| formula | case | functional | remark | result |
|---|---|---|---|---|
| non-crystalline SiO2 with free OH at an areal density of 1.4 nm⁻² | etch step (*O)3Si(OH) + HF(g) + H2O(g) → (*O)3SiF + H2O(g) + H2O(g) (HF replacing OH, with H2O as the proton's relay), scission of the 1.62 Å bond at the Si with starting Si-O bonds of 1.62, 1.64, 1.64 and 1.66 Å, in-plane cell area 1.45 nm² | RPBE//r2SCAN+rVV10 | r2SCAN+rVV10 missed its lab check on barriers; a lower adsorbed state, with the proton already passed, may exist; one patch of a glass that a learned potential made; one site of one small amorphous model; other bonds change too; the surface is metastable, as it has a lower form | activation barrier (from the adsorbed state) 0.52 eV |
| Si(001)-(2×1) with SB steps lacking rebonded edge atoms and H passivation away from the reaction site | reaction SiHCl3(g) → SiCl3* + H* (dissociative adsorption) at two neighbouring atoms of a step's edge (bare Si and bare Si), 4.73 nm² surface cell | RPBE//r2SCAN+rVV10 | r2SCAN+rVV10 missed its lab check on barriers; a spin crossing wasn't calculated; its electronic state is in doubt | activation barrier (from the adsorbed state) 0.62 eV; transition-state energy (relative to the separated reactants) 0.90 eV; reverse barrier 2.06 eV; overall barrier (largest rise from any state to a later one) 0.90 eV |
| amorphous Si3N4 with 4.3 NH2 and 4.3 NH per nm², carrying the product of Ru(tmm)(CO)3 → Ru(tmm)(CO)2* + CO | reaction Ru(tmm)(CO)2* + H2 → Ru(tmm)(CO)(H2)* + CO, 1.16 nm² cell | r2SCAN+rVV10 | not checked against measurements; a lower path may exist; its edge-sharing tetrahedra may be unusually reactive; one patch of a glass that a learned potential made; the slab has a lower form | activation barrier (from the adsorbed state) 1.97 eV; transition-state energy (relative to the separated reactants) 1.87 eV |
| 2×1-reconstructed Si0.5Ge0.5(100) surface, one F per dimer atom | etch step H(g) → H (on its neighbour Si), with the surface's Ge-Si parted (the first reaction of H• near the Ge-Si back bond of (*Si)2GeF2; once the site has reacted with 1 F2), at a site where one Si atom starts bonded to Si at 2.35, Ge at 2.39, Ge at 2.39, Ge at 2.40 Å, 1.22 nm² cell | r2SCAN+rVV10 | this method missed its lab check on barriers; another bond may react more easily; no saddle was found; one random arrangement of the alloy; semilocal DFT tends to lower or remove radicals' barriers | activation barrier (from the start of the path) 0.00 eV |